{"compound": "rhombohedral PtNiPb2O6", "space_group": "R3, #146", "system": "neutral lead vacancy defect (v(Pb)) (site 1 of 2), cell size N_atoms = 40", "method": "LDA", "remark": "not the ground state", "density of states N(E) averaged over approximately EF ± 0.4 eV [states/eV per atom]": 0.421, "DOS spin polarization near EF [%]": -25.25, "net spin magnetisation per cell [μB]": 6.314, "max. atomic spin moment ms [μB]": 1.255}
{"compound": "rhombohedral Po2Bi2Se", "space_group": "R-3m, #166", "system": "neutral bismuth vacancy defect (v(Bi)), vs. pure elements, 35 atoms/cell", "method": "LDA", "remark": "doubtful: it includes the strain energy of another functional's geometry", "ΔEf [eV]": 2.2}
{"compound": "Pt2Sn3", "space_group": "P63/mmc", "system": "Ni substituting for Sn (10-fold site), 16.7% Ni", "method": "rev-vdW-DF2", "density of states N(E) averaged over approximately EF ± 0.4 eV [states/eV per atom]": 0.573, "DOS spin polarization near EF [%]": -12.77, "net spin magnetisation per cell [μB]": 0.539, "max. atomic spin moment ms [μB]": 0.359}
{"compound": "Sr3Mg2Au3Sn", "space_group": "Amm2", "method": "MACE-MPA-0 (machine-learned potential)", "formation energy from the elements [eV/atom]": -0.7}
{"compound": "(001)-oriented perovskite yttrium scandate surface", "system": "film 5.4 angstroms in thickness", "method": "LDA", "ionization potential [eV]": 6.1}
{"compound": "Sr3In2As4", "space_group": "C2/m", "method": "SevenNet-l3i5 (machine-learned potential)", "Hill shear modulus [GPa]": 17.04, "Hill-averaged Young's modulus [GPa]": 43.21, "Poisson's ratio (Hill)": 0.268, "vL (polycrystal) [km s⁻¹]": 3.420, "transverse sound velocity vt of the polycrystalline aggregate [km s⁻¹]": 1.927, "Debye temperature from elastic constants [K]": 201.4}
{"compound": "TiTa2Si2", "space_group": "P4/mbm", "system": "(100) surface, 9.9 Å film", "method": "HSE06", "computed bandgap energy [eV]": 0.0}
{"compound": "trigonal AgCu4Al3", "space_group": "P3m1, #156", "method": "BEEF-vdW", "density of states N(E) averaged over approximately EF ± 0.2 eV [states/eV per atom]": 0.284}
{"compound": "rhombohedral strontium dithionate", "space_group": "R3, #146", "system": "nanosheet, 3-layer stack", "method": "SevenNet-0+D3(BJ) (machine-learned potential)", "cleaving energy [J/m^2]": 0.1}
{"compound": "Co4NiAl3", "space_group": "Cmmm", "method": "r2SCAN", "remark": "doubtful: it includes the strain energy of another functional's geometry", "formation energy from the elements [eV/atom]": -0.4}
{"compound": "hexagonal Sc4CuC2Sb", "space_group": "P-6m2, #187", "system": "antimony-site lead (Pb(Sb)), site fraction 1/4", "method": "mBEEF", "remark": "doubtful: the cells may differ in a second way, such as a distortion that only some of them made, so their differences needn't come from the stated change", "density of states N(E) averaged over approximately EF ± 0.4 eV [states/eV per atom]": 0.474}
{"compound": "Zr2TiS2Se4", "space_group": "P3m1", "system": "Nb substituting for Zr (next to 6 Se), 1 in 8", "method": "r²SCAN+SOC", "remark": "doubtful: it includes the strain energy of another functional's geometry", "substitution energy E_sub [eV]": 1.9}